Calculated properties

| formula | system | functional | remark | result |
|---|---|---|---|---|
| W (110), bare | reaction SiH3(NiPr2) → SiH2(NiPr2)* + H* (SiH3(NiPr2) = (diisopropylamino)silane) at a full inhibitor layer of (dimethylamino)trimethylsilane (bound by SiMe3(NMe2) → SiC5H14N* + ½ H2; 2.0 per nm²), less one molecule per cell,, 1.48 nm² supercell, gas pressure 10 Pa | transition-state theory on optB88-vdW//r²SCAN+rVV10 | not checked against measurements; assumes that the H is carried off; with estimated vibrations | log10 of the net turnover frequency in s⁻¹ at 150 °C, neglecting competing reactions 4.3; log10 of the net turnover frequency in s⁻¹ at 250 °C, neglecting competing reactions 4.3; log10 of the net turnover frequency in s⁻¹ at 350 °C, neglecting competing reactions 4.3 |
| aqueous-phase reaction Si(SiH₃)(SnH₃)(OH)-SiH₃ + H2O (Si–Si cleavage, SiGeSn cluster model) | model with 3 extra explicit waters, reacting directly in pure water without forming an adduct | PBE0-D3(BJ)/SMD//B3LYP-D4 | this method missed its lab check | Gibbs free energy barrier at 25 °C (largest rise from the reactants or any preceding minimum) 116.2 kJ mol⁻¹; base-10 logarithm of the per-bond Eyring rate (s⁻¹) in neat water at 25 °C -7.6 |
| a-Si₃N₄ slab terminated by NH₂ (4.3 nm⁻²) and NH (4.3 nm⁻²) | (cyclopentadienyl)tris(dimethylamido)hafnium adsorbed on a full inhibitor layer of acetylacetone (enol) (bound by Hacac + NH2* → C5H7O2* + NH3; 3.4 per nm²), 1.16 nm² supercell, gas pressure 10 Pa | transition-state theory on r²SCAN+rVV10 | not checked against measurements; one patch of a glass that a learned potential made; the slab has a lower form; with estimated vibrations | log10 θ_mol,eq (fractional, non-reactive) at 250 °C -10.7 |
| amorphous Ga2O3 | O atom (bonded to 3 Ga; 3.70 Å from the defect) at an O vacancy holding one H (charge -1; as H on metal; the missing O was bonded to 4 Ga; nearest metals Ga at 1.2 Å, Ga at 1.5 Å, Ga at 3.2 Å, Ga at 3.4 Å and Ga at 3.4 Å) | r²SCAN | such values missed their lab check; a learned potential made the glass; metals trap two of the electrons, and in HSE06 such forms are almost never as stable as charge +1 | NQCC C_Q for ¹⁷O 5.62 MHz; quadrupolar asymmetry 0.09 |
| the reaction RhF3* → RhF2* + F* on Si-terminated MnP-type RhSi(011) (axes b < a < c) | - | harmonic transition-state theory on optB88-vdW//rev-vdW-DF2 | the same calculation in rev-vdW-DF2 missed its lab check on barriers; a reactant or product has no intact minimum; further bonds break past the saddle | log10(k_f/s⁻¹) at 200 °C 12.6; log10(k_f/s⁻¹) at 300 °C 12.7; log10(k_f/s⁻¹) at 400 °C 12.8 |
| the reaction CH3Cl* → CH3* + Cl* on Al/Ir-terminated IrAl(110) | - | optB88-vdW//rev-vdW-DF2 | not checked against measurements | energy of reaction with all species adsorbed separately -1.03 eV |
| oxygen atom at a regular site near the amorphous HfO₂/amorphous InGaZnO₄ interface | 5.7 Å into the amorphous HfO2 from interface 1, total charge +1, reaction: O-H → H on another O, sought towards the channel's middle | r²SCAN | one path at one site in one model; an end point may not be fully relaxed; not checked against measurements | forward energy barrier 0.63 eV; reverse barrier 0.38 eV; total-energy change from initial to final state 0.25 eV |
| amorphous In-Ga-Zn-O (In:Ga:Zn = 2:1:1) | O atom (bonded to 1 In, 2 Ga and 1 Zn; 3.24 Å from the defect) at an O vacancy (charge +2; the missing O was bonded to 3 In and 1 Zn; nearest metals In at 2.1 Å, In at 2.4 Å, Zn at 2.5 Å, In at 2.8 Å and Zn at 3.1 Å) | r²SCAN | not checked against measurements; a learned potential made the glass; includes a lasting rearrangement of the glass; without the cell's charged background, about 0.2 eV higher per unit of positive charge; with the core hole its sign may differ | initial-state ΔBE(O 1s) vs. the O mean in the defect-free film 0.08 eV; O 1s binding energy shift in the initial-state approximation, relative to the same atom without the defect -0.10 eV |